Simulation summary

With r2SCAN on r2SCAN+rVV10 geometries, we obtain for a Si atom (bonded to C and 3 Cl, and to O of the surface) of intact adsorbed SiMeCl3 on hydroxylated monoclinic HfO2(-111), with 2.3 terminal OH and 2.3 bridging OH per nm² (coverage 0.76 per nm²) (remark: at best metastable, as a reacted form is lower) a Bader charge of Si (ground state) of 2.88 e, a Bader charge of Si (with the core hole, counting its charge) of 2.14 e and an adsorbate's gain of Bader electrons with the core hole (which overstates the charge transfer) of 0.28. Calculations on a nearest-neighbor $\mathrm{Cd_{Ga}}$–$\mathrm{O_{P}}$ pair in cubic GaP (Cs geometry, charge q = -2) with r2SCAN yield a mean distance from O to 2 Ga neighbours (for the defect's O, 64-site cell, one k-point) of 1.876 Å and a net spin moment of 0 μB. Calculations on a Hf atom (bonded to 6 O at 2.01 to 2.23 Å and 1 Pt at 3.43 Å; 2.2 Å from the defect's centre; 2.6 Å into the monoclinic HfO2(010) from the electrode's outer plane) at an O vacancy (4.1 Å into the monoclinic HfO2(010) from the electrode's outer plane) in a stack of m-HfO$_{2}$(010) sandwiched by Pt(111) electrodes with PBEsol ΔSCF on r2SCAN geometries (remark: atoms' shifts narrowly missed their lab check; one small model of the interface; atoms move off their sites; the defect has rebonded away from its first site; the frozen core made Hf's shifts 21% too large in test molecules) yield a core-level Hf 4f binding-energy shift (relative to the same atom without the defect) of 0.31 eV, an initial-state part of the Hf 4f shift (relative to the same atom without the defect) of 0.49 eV and a final-state (screening) part of the Hf 4f shift (relative to the same atom without the defect) of -0.18 eV. Calculations on a $\mathrm{Re_{Ga}}$ center in CuAu-I GaAlAs$_{2}$ (atomically ordered alloy, each species in equilibrium with its pure elemental phase) with HSE06 (remark: a hybrid suits this metal reservoir poorly; not checked against measurements) yield a formation energy with Fermi level in mid gap of 3.47 eV, a most stable charge with Fermi level in mid gap of 0.00 e, a formation energy with Fermi level at valence band top (charge +2) of 2.87 eV, a formation energy with Fermi level at valence band top (charge +1) of 2.91 eV, a formation energy with Fermi level at valence band top (charge 0) of 3.47 eV and a formation energy with Fermi level at valence band top (charge -1) of 5.23 eV. With r2SCAN, we obtain for Zn-doped 4H-SiC (P6₃mc, 3.0×10²¹ cm⁻³, 6.25% of Si sites substituted) (ordered neutral h-site dopants, 4 C neighbors, undoped-host lattice (r2SCAN), site sym. 3m, w/o SOC) (remark: not checked against measurements) a calculated band gap of the undoped host of 2.605 eV. Calculations on the etch step (*N)2(*NH)HfF + HF(g) + H2O(g) → (*N)2HfF2···*NH2 + H2O(g) (HF adding across the Hf-N back bond (to *NH), with H2O as the proton's relay; Hf in place of the reacting Si atom; the site also has a dative bond to *NH) on β-Si$_{3}$N$_{4}$(0001) (NH$_{2}$: 6.0 nm⁻², NH: 6.0 nm⁻²) (cell area 1.50 nm²) with rev-vdW-DF2//r2SCAN+rVV10 (remark: r2SCAN+rVV10 missed its lab check on barriers) yield an activation barrier (from the adsorbed state) of 0.65 eV. Calculations on the removal of one surface atom as Rh(g) on initially bare Rh(100), after adsorbing 3.5 Br per nm² (1.15 nm² cell) with rev-vdW-DF2//r2SCAN+rVV10 (remark: not checked against measurements; an upper bound) yield a removal energy (at the easiest site found, with any ligands taken from the surface) of 6.60 eV. With G0W0@ωB97X-D3(BJ)//ωB97X-D3(BJ), we obtain for gaseous Mg(EtCp)F (name: (ethylcyclopentadienyl)fluoromagnesium) a binding energy of occupied level 1 (counted from the highest, with levels of like energy grouped) of 8.9 eV. Calculations on Ti$_{2}$AlC (P6$_{3}$/mmc) (MAX phase, (0001)[2$\bar{1}$$\bar{1}$0] shear, other stresses relaxed) with r2SCAN yield a shear modulus (at small strain) of 119 GPa. Calculations on a nearest-neighbor $\mathrm{Ti_{Si}}$–$\mathrm{O_{i}}$ pair in 4H-SiC (4H polytype, charge -1, spin 1/2, on the quasi-cubic site of Si, about Cs symmetry, nucleus: Si with 4 C at 1.87 to 1.89 Å, 5.21 Å from the atom with the most spin) with DD-PBE0 on HSE06 geometries (remark: this charge is never the stable one; sensitive to the k-mesh) yield a net spin on the atom (in its Voronoi cell) of 0.007 electrons. Calculations on an O atom (neighbours Zn at 1.90 Å (which has 3 O), Zn at 1.97 Å (4 O), Zn at 2.02 Å (4 O), Zn at 2.05 Å (4 O); 2.74 Å from the defect) at an O vacancy (charge +2; the missing O was bonded to 1 Ga and 3 Zn; nearest metals Zn at 2.3 Å, Zn at 2.5 Å, Zn at 2.6 Å, Ga at 2.8 Å and Zn at 3.2 Å) in amorphous mixed oxide of indium, gallium and zinc in the atomic proportions 1:3:6 with HSE06 on r2SCAN geometries (remark: such values missed their lab check; a learned potential made the glass; includes a lasting rearrangement of the glass) yield a quadrupole coupling C_Q of ¹⁷O of 3.76 MHz and a field-gradient asymmetry η of 0.22. With RPBE//rev-vdW-DF2, we obtain for HI on the Si-terminated tetragonal MoSi$_{2}$(112) surface at an initial I coverage of 6.5 atoms/nm² (supercell area of 1.24 nm²) (remark: the same calculation in rev-vdW-DF2 missed its lab check on clean surfaces; the surface itself rearranges; the layer has a lower arrangement that the search missed) an adsorption energy (negative if bound) of 0.07 eV. With harmonic transition-state theory on optB88-vdW//rev-vdW-DF2, we obtain for the reaction CH3CH2I* → C2H5* + I* on Ru(0001) precovered with 0.6 cymene per nm² (1.59 nm² cell, cymene: p-cymene) (remark: the same calculation in rev-vdW-DF2 missed its lab check on clean surfaces' barriers; any barrier to entering the layer is left out) a log10 of the reaction probability per collision from the gas (300 °C, if the layer doesn't block it) of 0.0. Calculations on a nearest-neighbor $\mathrm{B_{Mg}}$–$\mathrm{Ti_{Mg}}$ pair in rock-salt MgO (charge +1, spin 1, about C1 symmetry, nucleus: O with 5 Mg at 2.05 to 2.13 Å and 1 Ti at 2.20 Å, 2.2 Å from the atom with the most spin) with r2SCAN on HSE06 geometries (remark: in a test radical the isotropic part was over 25% off the all-electron value) yield an isotropic ¹⁷O hyperfine coupling a of -2.21 MHz and an axial ¹⁷O hyperfine coupling b (A∥ = a + 2b) of 1.22 MHz. Calculations on a nearest-neighbor $\mathrm{Mn_{Ga}}$–$\mathrm{P_{N}}$ pair in wurtzite GaN (P6$_{3}$mc) (ground-state structure at each charge state q) with r2SCAN (remark: not checked against measurements) yield a transition level above valence band (+2/+1) of 0.44 eV, a pressure coefficient of the transition level's height above the valence band (+2/+1) of -1 meV/GPa and a pressure coefficient of the transition level's depth below the conduction band (+2/+1) of 37 meV/GPa. Calculations on an O atom (bonded to 4 Zn; 2.91 Å from the defect) at an O vacancy holding one H (charge -1; as H on metal; the missing O was bonded to 1 In and 3 Zn; nearest metals Zn at 1.6 Å, Zn at 1.9 Å, In at 2.1 Å, Zn at 2.5 Å and Zn at 3.1 Å) in amorphous indium zinc oxide with an atomic In:Zn ratio of 1:5 with LAK on r2SCAN geometries (remark: such values missed their lab check; a learned potential made the glass; it may ionize in a larger cell; metals trap two of the electrons, and in HSE06 such forms are almost never as stable as charge +1; the sign means little, as η is near 1) yield a quadrupole coupling C_Q of ¹⁷O of -2.22 MHz. With r2SCAN+rVV10, we obtain for the reaction AsH3(g) + CH3* → AsH2* + CH4(g) (exchange with a surface group; the molecule's H atom bonds to the surface group's C atom, and the rest of the molecule stays on the surface) at a surface In atom on otherwise adsorbate-free InSb(110) surface (H* on an Sb next to the site, 1.80 nm² cell) (remark: not checked against measurements) an adsorption energy before reaction (negative if bound) of -0.58 eV, a reaction energy (from the separated reactants to the separated products) of -0.94 eV, a reaction energy (from the separated reactants to the adsorbed products, before desorption) of -1.16 eV and a desorption energy of the gaseous product of 0.22 eV. Calculations on SnO2 (P42/mnm) with I on 3.12% of the O sites (1.7×10²¹ cm⁻³) (periodic array of neutral dopants, at the undoped r2SCAN lattice, site symmetry m, no spin-orbit coupling) with HSE06 on r2SCAN geometries (remark: not checked against measurements; the host is distorted throughout the cell; another form is close in energy, and other methods may prefer it) yield a number of free electrons per dopant of 1. With RPBE//r2SCAN+rVV10, we obtain for the reaction Ga(CH3)3(g) + H* → Ga(CH3)2* + CH4(g) (exchange with a surface group; the two bonds swap partners) at a surface Si atom on H-terminated Si(111) (1.15 nm² supercell) (remark: not checked against measurements) an adsorption energy before reaction (negative if bound) of 0.19 eV, a reaction energy (from the separated reactants to the separated products) of -0.58 eV, a reaction energy (from the separated reactants to the adsorbed products, before desorption) of -0.39 eV and a desorption energy of the gaseous product of -0.19 eV. Calculations on the reaction La* + TaCl5(g) → [1 Ta in La's place, with 2 Cl adsorbed]* + LaCl3(g) at a top La atom (originally bonded to 6 O) on bare hexagonal La2O3(0001) (1.20 nm² cell) with r2SCAN+rVV10 (remark: not checked against measurements) yield a reaction energy of the conversion of -3.33 eV. With HSE06+rVV10 on r2SCAN+rVV10 geometries, we obtain for one Sn atom on free-standing monolayer 1H-MoS2 with Re in place of one Mo (remark: the same calculation in r2SCAN+rVV10 missed its lab check) an energy relative to the free atom (at the transition state for passing through) of 3.14 eV and an energy relative to an adatom on the pristine sheet (at the transition state for passing through) of 4.29 eV. Calculations on the reaction Mo(CH2CHCH2)Cp(CO)2* → MoCp(CO)2* + CH2CHCH2* on Mo(321) precovered with 6.6 CO per nm² (supercell area of 1.67 nm²) with harmonic transition-state theory on r2SCAN+rVV10//rev-vdW-DF2 (remark: the same calculation in rev-vdW-DF2 missed its lab check on clean surfaces' barriers; the barrier may be far too high, as the path may not begin at the reactant's lowest pose; any barrier to entering the layer is left out; the saddle is mainly another motion than the bond's breaking; may be too fast, as any rise to the separated fragments isn't counted) yield a log10 of the reaction probability per collision from the gas (300 °C, if the layer doesn't block it) of 0.0. Calculations on a nearest-neighbor $\mathrm{C_{Ge}}$–$\mathrm{V_{Ge}}$ pair in diamond-cubic Ge (Fd$\bar{3}$m) (at the measured lattice, charge -3, spin 1/2, about Cs symmetry, nucleus: Ge with 4 Ge at 2.45 to 2.49 Å, 3.54 Å from the atom with the most spin, mean of 2 alike) with PBEsol on HSE06 geometries yield a net spin on the atom (in its Voronoi cell) of 0.034 electrons. With DD-r2SCAN, we obtain for a nearest-neighbor $\mathrm{Ca_{Zr}}$–$\mathrm{Nb_{Zr}}$ pair in monoclinic ZrO$_{2}$ (P2$_{1}$/c) (ground-state structure at each charge state q) (remark: not checked against measurements) a relaxation volume (charge -1, Fermi level at the valence band top) of 4.0 Å³, a relaxation volume (charge -1, Fermi level at the conduction band bottom) of 3.6 Å³, a slope of the formation energy with tensile biaxial strain in the (001) plane (charge -1, Fermi level at the valence band top) of -82 meV/% and a slope of the formation energy with tensile strain under uniaxial stress along [100] (charge -1, Fermi level at the valence band top) of -59 meV/%. Calculations on Re on Al's site in GaAlSb2 (P-4m2) (an ordered alloy) with r2SCAN+rVV10 with HSE06 band edges (remark: such peaks were too low in GaN) yield an emission peak if radiative (electron capture at charge +1) of 0.82 eV. Calculations on an orthorhombic (Pca2_1) Hf$_{0.5}$Zr$_{0.5}$O$_{2}$(001) ferroelectric capacitor with Ti-terminated TiN(111) electrodes at zero bias (8 cation planes thick, ordered alloy, at +2% biaxial strain, rock-salt TiN strained to fit the film, abrupt single-domain model, polarization counted from cubic fluorite) with LDA on r2SCAN+rVV10 geometries (remark: not checked against measurements; a band edge is near the Fermi level in r2SCAN+rVV10, so carriers may spill into the film) yield an out-of-plane electric field in the film (negative if it opposes the polarization) of -1.8 MV/cm. With r2SCAN (VASP), we obtain for sodium interstitial at an intrinsic-type stacking fault with (111) fault plane in C (Fd$\bar{3}$m) (q = +1) a Bader charge of Na (on the lowest site in the fault) of 0.7 e, a shortest Na-C distance (on the lowest site in the fault) of 1.800 Å, a Bader charge of Na (far from the fault) of 0.7 e and a shortest Na-C distance (far from the fault) of 1.733 Å. With ωB97X-D3(BJ), we obtain for the transition state for the gas-phase ligand-exchange reaction Nb(C$_{2}$H$_{5}$)F$_{4}$ + Zn(C$_{2}$H$_{5}$)$_{2}$ → Nb(C$_{2}$H$_{5}$)$_{2}$F$_{3}$ + Zn(C$_{2}$H$_{5}$)F (singlet-state reaction) a Zn-F distance (forming bond) of 2.20 Å and a Zn-F Mayer bond order (forming bond) of 0.17. Calculations on Y,V-codoped polar orthorhombic HfO$_{2}$ (Pca2₁) with 6.25% Y and 6.25% V on the cation sites (fully relaxed Hf$_{28}$Y$_{2}$V$_{2}$O$_{64}$ supercell, one special quasi-random structure) with r2SCAN+rVV10 (remark: not checked against measurements) yield a Hill bulk modulus of 188 GPa and a Hill shear modulus of 94 GPa. Calculations on gaseous SnMe3(iPr) (name: isopropyltrimethyltin) with binary-encounter-Bethe (BEB) theory on G0W0 levels//ωB97X-D3(BJ) (remark: not checked against measurements) yield an electron-impact ionization rate coefficient (Maxwellian electrons, kT = 2 eV) of 6.3e-16 m³/s, an electron-impact ionization rate coefficient (Maxwellian electrons, kT = 3 eV) of 5.1e-15 m³/s, an electron-impact ionization rate coefficient (Maxwellian electrons, kT = 5 eV) of 3.3e-14 m³/s and an electron-impact ionization rate coefficient (Maxwellian electrons, kT = 10 eV) of 1.7e-13 m³/s. Calculations on vacancy-mediated Zr diffusion in Ta$_{2}$N (P$\bar{3}$1m) (substitutional on the Ta site, paired with V_Ta) with optB86b-vdW on r2SCAN geometries (remark: not checked against measurements) yield a solute-vacancy binding energy (positive if they attract) of 0.04 eV. With PBE0-D3(BJ) on r2SCAN+rVV10 geometries, we obtain for the reaction Si-Si + HBr → Si-Br + H-Si of one molecule with one Si-Si bond in hydrogenated amorphous silicon carbide (SiC:H) with 42% H (modelled as Si40C44H60) (at one 2.31 Å bond picked as typical, with the attacked Si bonded to 1 H, 2 C and 1 Si, and the leaving Si to 2 C and 2 Si at angles of 103°, 113° and 114° to the bond) (remark: not checked against measurements; the glass is a bond-switching model) an energy of the molecule beside the bond before it reacts (relative to the free gas and the empty glass) of 0.21 eV.